Sc₄InGeC₂ (P6̄m2, no. 187) by r2SCAN+SOC → electronic density of states near the Fermi level (within about 0.4 eV) 0.348 states/eV per atom
HfMnSi (Pnma, no. 62) by HSE06 → electronic density of states near the Fermi level (within about 0.4 eV) 0.322 states/eV per atom, spin polarization around the Fermi energy -46.78 %, largest atomic spin magnetic moment 3.353 Bohr magnetons
La8As3P3N (R-3m), neutral As vacancy, 30-atom cell by PBEsol (remark: doubtful: this method may have relaxed the cell to another structure than the given one) → electronic density of states near the Fermi level (within about 0.4 eV) 0.680 states/eV per atom
NbWSiC₃ (P3m1, no. 156), neutral antisite silicon on the tungsten sublattice, 24-atom host supercell by HSE06 → electronic density of states near the Fermi level (within about 0.4 eV) 0.228 states/eV per atom
MnPd₉Au₂ (P4/mmm, no. 123) by r²SCAN → electronic density of states near the Fermi level (within about 0.4 eV) 0.920 states/eV per atom, spin polarization around the Fermi energy -15.75 %, largest atomic spin magnetic moment 4.267 Bohr magnetons
Hf3Sc3Ru4Ni2 (I4/mmm) by HSE06 → electronic density of states near the Fermi level (within about 0.4 eV) 0.275 states/eV per atom, alloy formation enthalpy from the P4/mmm parent compounds Sc₃Ru₂Ni and Hf₃Ru₂Ni -67.12 meV per atom
Fe₄Al₃Ge (P4/mmm, no. 123), lead-for-aluminum substitution (site 2 of 2), 1 of 12 replaced by PBEsol → electronic density of states near the Fermi level (within about 0.4 eV) 1.008 states/eV per atom, spin polarization around the Fermi energy -36.35 %, largest atomic spin magnetic moment 0.685 Bohr magnetons
La₈As₄PSe₃ (R3̄m, no. 166), strontium-for-lanthanum substitution (next to 3 As and 3 Se), 1 of 16 replaced by PBEsol → electronic density of states near the Fermi level (within about 0.4 eV) 0.321 states/eV per atom